Q: What does r²SCAN give for a dilute Hg solute in delta-Cr?
A: The volume change per Hg atom substituting for Cr is 7.7 Å3.